We ran DFT (r2SCAN) on Pd8AlSi2 (space group C2/m) and found that its small-sphere absorption in water over the 400–700 nm range is 19 μm²/μm³ and its small-sphere absorption in water over the 700–1350 nm range is 6.5 μm²/μm³.

When Zr4PdAs (space group No. 124) is calculated with DFT (r2SCAN), the small-sphere absorption in water over the 400–700 nm range is 16 μm²/μm³ and the small-sphere absorption in water over the 700–1350 nm range is 4.7 μm²/μm³.

We ran DFT (r2SCAN) on Mg8RhPd2 (space group Immm) and found that its small-sphere absorption in water over the 400–700 nm range is 22 μm²/μm³ and its small-sphere absorption in water over the 700–1350 nm range is 3.8 μm²/μm³.

We ran DFT (r2SCAN) on Gd2Ni7 (space group No. 166) and found that its small-sphere absorption in water over the 400–700 nm range is 15 μm²/μm³ and its small-sphere absorption in water over the 700–1350 nm range is 4.1 μm²/μm³.

We ran DFT (r2SCAN) on Y5Ir2Zn (space group I4/mcm) and found that its small-sphere absorption in water over the 400–700 nm range is 20 μm²/μm³ and its small-sphere absorption in water over the 700–1350 nm range is 4.9 μm²/μm³.

When Ni2PdSe6 (space group No. 12) is calculated with r2SCAN+rVV10, the small-sphere absorption in water over the 400–700 nm range is 17 μm²/μm³ and the small-sphere absorption in water over the 700–1350 nm range is 4.3 μm²/μm³.

When YTaC2 (space group No. 62) is calculated with DFT (r2SCAN), the small-sphere absorption in water over the 400–700 nm range is 15 μm²/μm³ and the small-sphere absorption in water over the 700–1350 nm range is 6.1 μm²/μm³.

When Sc4AsTe2S (space group P2/m) is calculated with DFT (r2SCAN), the small-sphere absorption in water over the 400–700 nm range is 16 μm²/μm³ and the small-sphere absorption in water over the 700–1350 nm range is 11 μm²/μm³.

We ran DFT (r2SCAN) on ScZn2Sn2 (space group Cmcm) and found that its small-sphere absorption in water over the 400–700 nm range is 9.4 μm²/μm³ and its small-sphere absorption in water over the 700–1350 nm range is 3.6 μm²/μm³.

When La8PdZn2 (space group No. 12) is calculated with DFT (r2SCAN), the small-sphere absorption in water over the 400–700 nm range is 17 μm²/μm³ and the small-sphere absorption in water over the 700–1350 nm range is 3.7 μm²/μm³.

When CdBi2 (space group No. 58) is calculated with r2SCAN+rVV10, the small-sphere absorption in water over the 400–700 nm range is 14 μm²/μm³ and the small-sphere absorption in water over the 700–1350 nm range is 4.2 μm²/μm³.

When Ba3Ga2 (space group No. 15) is calculated with DFT (r2SCAN), the small-sphere absorption in water over the 400–700 nm range is 23 μm²/μm³ and the small-sphere absorption in water over the 700–1350 nm range is 6.3 μm²/μm³.

When CaPt7Bi2P2 (space group No. 139) is calculated with DFT (r2SCAN), the small-sphere absorption in water over the 400–700 nm range is 14 μm²/μm³ and the small-sphere absorption in water over the 700–1350 nm range is 4.0 μm²/μm³.

We ran DFT (r2SCAN) on Ba2CuSbO6 (space group No. 139) and found that its small-sphere absorption in water over the 400–700 nm range is 22 μm²/μm³ and its small-sphere absorption in water over the 700–1350 nm range is 7.0 μm²/μm³.

When Ni5IrZn6 (space group Cmmm) is calculated with DFT (r2SCAN), the small-sphere absorption in water over the 400–700 nm range is 23 μm²/μm³ and the small-sphere absorption in water over the 700–1350 nm range is 5.6 μm²/μm³.

We ran DFT (r2SCAN) on VFeNiAl (space group No. 216) and found that its small-sphere absorption in water over the 400–700 nm range is 7.7 μm²/μm³ and its small-sphere absorption in water over the 700–1350 nm range is 2.5 μm²/μm³.

We ran DFT (r2SCAN) on AgGaAl2 (space group R-3m) and found that its small-sphere absorption in water over the 400–700 nm range is 5.7 μm²/μm³ and its small-sphere absorption in water over the 700–1350 nm range is 1.9 μm²/μm³.

We ran DFT (r2SCAN) on SrIrIn3Ga (space group No. 51) and found that its small-sphere absorption in water over the 400–700 nm range is 14 μm²/μm³ and its small-sphere absorption in water over the 700–1350 nm range is 3.5 μm²/μm³.

We ran DFT (r2SCAN) on HfRh3Zn2 (space group P-3m1) and found that its small-sphere absorption in water over the 400–700 nm range is 14 μm²/μm³ and its small-sphere absorption in water over the 700–1350 nm range is 5.0 μm²/μm³.

When YMg2Pd9 (space group No. 123) is calculated with DFT (r2SCAN), the small-sphere absorption in water over the 400–700 nm range is 15 μm²/μm³ and the small-sphere absorption in water over the 700–1350 nm range is 7.2 μm²/μm³.

When PaSc2Fe2 (space group No. 71) is calculated with DFT (r2SCAN), the small-sphere absorption in water over the 400–700 nm range is 10 μm²/μm³ and the small-sphere absorption in water over the 700–1350 nm range is 3.2 μm²/μm³.

When Y3NS2 (space group Immm) is calculated with DFT (r2SCAN), the small-sphere absorption in water over the 400–700 nm range is 37 μm²/μm³ and the small-sphere absorption in water over the 700–1350 nm range is 12 μm²/μm³.

We ran DFT (r2SCAN) on Zr3Pd4 (space group No. 148) and found that its small-sphere absorption in water over the 400–700 nm range is 15 μm²/μm³ and its small-sphere absorption in water over the 700–1350 nm range is 5.6 μm²/μm³.

When Ta5Ge3B (space group No. 193) is calculated with DFT (r2SCAN), the small-sphere absorption in water over the 400–700 nm range is 13 μm²/μm³ and the small-sphere absorption in water over the 700–1350 nm range is 4.6 μm²/μm³.